isolated Mn atom on suspended defect-free single-layer 2H-WSe2, strained 2% biaxially in tension | rev-vdW-DF2 on r²SCAN+rVV10 geometries (remark: the same calculation in r2SCAN+rVV10 missed its lab check) | binding energy (at its deepest site, against the free atom, positive if bound): 1.16 eV | energy relative to the free atom (at the transition state for passing through): 0.29 eV
Mo [Im-3m, cubic], interstitial oxygen atom paired with a substitutional phosphorus atom on the molybdenum site, supercell, N_sites = 108 | PBEsol on rescaled r²SCAN geometries (remark: not checked against measurements; the interaction reaches far, so further shells and periodic images may matter) | binding energy (of the most stable configuration found, positive if they attract): 0.773 eV
single Re atom on freestanding monolayer 1H-WS2 with one W and three adjacent S atoms removed from the upper face | RPBE on r²SCAN+rVV10 geometries (remark: the same calculation in r2SCAN+rVV10 missed its lab check) | binding energy (at its deepest site, against the free atom, positive if bound): 7.83 eV | energy relative to an adatom on the pristine sheet (at its deepest site): -7.39 eV
single Sc atom on Se-deficient freestanding monolayer InSe, one Se atom removed from the top surface | RPBE on r²SCAN+rVV10 geometries (remark: the same calculation in r2SCAN+rVV10 missed its lab check; a lower state that displaces an atom of the sheet isn't counted) | binding energy (at its deepest site, against the free atom, positive if bound): 3.00 eV | energy relative to an adatom on the pristine sheet (at its deepest site): -0.26 eV
Rh [Fm-3m], Ti-N pair (Ti on Rh's site and interstitial N), 108-site supercell, 2.03 Å apart, sharing 4 host neighbours, N beside 5 Rh | PBEsol on rescaled r²SCAN geometries (remark: not checked against measurements; the interaction reaches far, so further shells and periodic images may matter) | binding energy (positive if they attract): 0.406 eV
one Ta atom on a free-standing trigonal-prismatic (1H) MoSe2 monolayer with two adjacent Se top-bottom pairs missing | rev-vdW-DF2 on r²SCAN+rVV10 geometries (remark: the same calculation in r2SCAN+rVV10 missed its lab check; at its deepest site the atom has taken the place of one Mo, which it pushed off) | binding energy (at its deepest site, against the free atom, positive if bound): 7.59 eV | energy relative to an adatom on the pristine sheet (at its deepest site): -5.25 eV
Co [Fm-3m, cubic], substitutional-interstitial Mn-C pair (Mn on the Co site), 108 sites, d = 3.96 Å, 1 shared host neighbour, C 6-fold coordinated by Co, antiparallel magnetic moments | r²SCAN (remark: not checked against measurements; r2SCAN overstates cobalt's moment) | binding energy (positive if they attract): -0.010 eV
Cu [Fm-3m, cubic], substitutional Zn-F pair (both on Cu sites), 108-site supercell, pair separation 2.35 Å, lattice-site separation 2.53 Å, 3 common host neighbors | r²SCAN (remark: this method missed its lab check on indium's pairs in Cu and Ag) | binding energy (positive if they attract): 0.093 eV
single Hf adatom on suspended monolayer 1H (trigonal prismatic) MoS2 with one Mo site occupied by Re | HSE06+rVV10 on r²SCAN+rVV10 geometries (remark: the same calculation in r2SCAN+rVV10 missed its lab check; a lower state that displaces an atom of the sheet isn't counted) | binding energy (at its deepest site, against the free atom, positive if bound): 4.68 eV | energy relative to an adatom on the pristine sheet (at its deepest site): -2.04 eV
one O atom on unsupported pristine monolayer WSe2 in the 1H phase | rev-vdW-DF2 on r²SCAN+rVV10 geometries (remark: barely checked against measurements; a lower site may be missing) | binding energy (at its deepest site, against the free atom, positive if bound): 3.51 eV | energy relative to ½ O2 (at its deepest site): -0.45 eV
one Re atom on suspended single-layer 1H-MoSe2 with one O substituting for Se on the upper side | HSE06+rVV10 on r²SCAN+rVV10 geometries (remark: the same calculation in r2SCAN+rVV10 missed its lab check) | binding energy (at its deepest site, against the free atom, positive if bound): 3.24 eV | energy relative to the free atom (at the transition state for passing through): -1.32 eV | energy relative to an adatom on the pristine sheet (at its deepest site): -2.22 eV | energy relative to an adatom on the pristine sheet (at the transition state for passing through): -0.31 eV
W [Im-3m, cubic], C-O interstitial pair, supercell of 108 sites, pair distance 2.95 Å, 1 shared host neighbour, C with 6 and O with 4 neighbouring W | r²SCAN (remark: not checked against measurements; the interaction reaches far, so further shells and periodic images may matter) | binding energy (positive if they attract): 0.469 eV
NiAl [Pm-3m, cubic], Cu_Ni–O_Ni pair (with O off-center), CsCl-type, supercell with 108 lattice sites, 4.94 Å apart after relaxation, sites 4.05 Å apart in the perfect lattice, no host neighbours in common, O next to 4 Al and 1 Ni atoms | r²SCAN (remark: not checked against measurements; may include binding to the vacancy beside O) | binding energy (positive if they attract): 0.008 eV
CuAl2 [I4/mcm, tetragonal], substitutional-interstitial Mn-C pair (Mn on the Cu site), θ-type cell of 96 sites, r = 2.15 Å, 2 common host neighbours, 4 Al around C | r²SCAN (remark: not checked against measurements; the functionals find different magnetic states) | binding energy (positive if they attract): 0.430 eV
NiSi [Pnma, orthorhombic], off-center C_Ni paired with off-center O_Ni, MnP prototype, 96 atoms in the defect-free supercell | PBEsol on rescaled r²SCAN geometries (remark: not checked against measurements; may include binding to the vacancies beside the guests; the two sharing one site, which wasn't tried, may be lower; the interaction reaches far, so further shells and periodic images may matter) | binding energy (of the most stable configuration found, positive if they attract): 1.263 eV
one C atom on free-standing pristine graphene | RPBE-D3(0) on r²SCAN+rVV10 geometries (remark: barely checked against measurements) | binding energy (at its deepest site, against the free atom, positive if bound): 1.13 eV